Simulation summary

Task: estimate the PET-OMAD-S (machine-learned potential) result for AgCuRu2 (P2/m).
Answer: energy of mixing from RuCu and RuAg in the R-3m structure 30.40 meV/atom